Simulation summary

HSE predicts that Mn2HfZr2S8 [C2/m] has a net moment of 0.77 μB per atom. r2SCAN+rVV10 gives CaB2F8 [P-3m1] a mean electron mass of 0.77 electron masses. LDA gives TiW2S2Se4 [P3m1] a density of states within about 0.2 eV of the Fermi level of 0.263 states/eV per atom. SevenNet-0 (machine-learned potential) predicts that AuPF6 [F-43m] (remark: without LO-TO splitting) has a top optical phonon of 757 cm⁻¹. PET-OMat-S (machine-learned potential) gives LuC2 [C2/m] a bulk modulus of 112 GPa. LDA predicts that PdPbBr6 [R-3m] has a lowest optical phonon at the zone centre (negative if imaginary) of -58.10 cm⁻¹. mBEEF gives LaAu2CdGa2 [P-3m1] (-1.5% uniaxial strain along [0001]) a density of states within about 0.2 eV of the Fermi level of 0.470 states/eV per atom. PBEsol+DMFT predicts that Fe2S3 [C2/m] has a largest lasting moment of a d shell in the paramagnet of 2.521 μB and a largest instantaneous moment of a d shell of 2.785 μB. HSE12s gives Ba2Pd3As3 [Immm] a density of states within about 0.4 eV of the Fermi level of 0.265 states/eV per atom. Stillinger-Weber (force field) gives Cd4S2SeTe [P3m1] (-3% uniaxial strain along [0001]) (remark: without LO-TO splitting) a top optical phonon of 364 cm⁻¹. r²SCAN predicts that Sr2CuO2ClI [I4mm] has an energy of formation of -2.20 eV per atom. vdW-DF-cx predicts that K2NiF4-type Ca2GeO4 [I4/mmm] (ε = +1.5% along [110], all other strain components zero) has an energy relative to the unstrained cell of 1.948 meV/atom and a uniaxial stress, positive in tension of 3.481 GPa.